Simulation summary

Task: estimate the r²SCAN result for Au3 Mo1 [R-3m, no. 166] (using the MoPd3 cell parameters).
Answer: DOS within ~0.2 eV of EF 0.581 states/eV per atom and Fermi-surface average of vF 5.875 10⁵ m/s

Task: estimate the optB88-vdW result for In3 La1 Pt1 [I4mm, no. 107].
Answer: DOS within ~0.2 eV of EF 0.481 states/eV per atom

Task: estimate the LDA result for Cu1 Pt2 [I4/mmm, no. 139].
Answer: DOS within ~0.2 eV of EF 1.204 states/eV per atom and Fermi-surface average of vF 3.558 10⁵ m/s

Q: What does r²SCAN give for Sc2ZnIn [Fm-3m]?
A: The DOS within ~0.2 eV of EF is 0.710 states/eV per atom, the Fermi-surface average of vF is 3.048 10⁵ m/s, the isotropically averaged Drude plasma energy is 3.199 eV and the direction-averaged resistivity scaling figure of merit (ρ0λ) is 17.12 10⁻¹⁶ Ω m².

Task: estimate the HSE result for In3 Rh4 Ti1 [P4/mmm, no. 123].
Answer: DOS within ~0.2 eV of EF 0.343 states/eV per atom, VRH shear modulus G 71.64 GPa, E_Hill 190.1 GPa, C11 266.8 GPa, C12 131.6 GPa and C13 154.6 GPa

Task: estimate the GGA-PBEsol result for Ti3Ru [Immm] (on the lattice of Zr3Ru).
Answer: DOS within ~0.2 eV of EF 1.309 states/eV per atom and Fermi-surface average of vF 1.966 10⁵ m/s

Task: estimate the r²SCAN result for SrMg2Sn2 [I4/mmm] (+2.4% uniaxial strain along [110], other dimensions held).
Answer: DOS within ~0.2 eV of EF 0.273 states/eV per atom, E_strained − E_unstrained 3.119 meV/atom and σ (uniaxial, tension positive) 1.446 GPa

Q: What does r²SCAN give for Au1 Ga3 Mg3 Pd2 [P-62m, no. 189]?
A: The DOS within ~0.2 eV of EF is 0.321 states/eV per atom.